First-principles data

Crystal, Symmetry, Method, Remark, Relative energy vs. the R3m polymorph [meV/atom]
SiC, No. 194, r2SCAN, doubtful: it includes the strain energy of another functional's geometry, 861.3
CdZnS2, P-4m2, TPSS, doubtful: it includes the strain energy of another functional's geometry, -14.35